Calculated properties

When VAgSrO4 (space group P21/m) is calculated with HSE06, the calculated maximum bandgap in the neighbourhood of the Fermi energy is 4.013 eV and the calculated E_LUMO − E_HOMO is 4.013 eV.
When a neutral Zr vacancy in ZrNH (space group F-43m) (48-atom cell) is calculated with HSE06, the calculated maximum bandgap in the neighbourhood of the Fermi energy is 2.251 eV and the calculated E_LUMO − E_HOMO is 0.000 eV.
When a sheet of SiBiTe3 is calculated with HSE06, the calculated maximum bandgap in the neighbourhood of the Fermi energy is 2.006 eV and the calculated E_LUMO − E_HOMO is 2.006 eV.
We ran rVV10 on the Lu_Ca defect in Bi2Ca2Se5 (space group P-3m1) (sublattice concentration 1/8) and found that its calculated maximum bandgap in the neighbourhood of the Fermi energy is 0.638 eV and its calculated E_LUMO − E_HOMO is 0.000 eV.
When a neutral Se vacancy in Pb4S3Se (space group P-1) (32-atom cell) is calculated with HSE06, the calculated maximum bandgap in the neighbourhood of the Fermi energy is 0.433 eV and the calculated E_LUMO − E_HOMO is 0.433 eV.
When the N_O defect (site 3 of 7) in Zr2La2GeO9 (space group C2/m) (sublattice concentration 1/18) is calculated with GW (G0W0@r²SCAN), the calculated maximum bandgap in the neighbourhood of the Fermi energy is 2.611 eV and the calculated E_LUMO − E_HOMO is 2.611 eV.
When the F_O defect (site 1 of 3) in PbHfCa2O6 (space group P21/c) (sublattice concentration 1/24) is calculated with r²SCAN+rVV10, the calculated maximum bandgap in the neighbourhood of the Fermi energy is 1.928 eV and the calculated E_LUMO − E_HOMO is 0.000 eV.
When ordered Ga0.125Al0.875P (space group P3m1) is calculated with PBEsol+D3, the calculated maximum bandgap in the neighbourhood of the Fermi energy is 1.635 eV and the calculated E_LUMO − E_HOMO is 1.635 eV.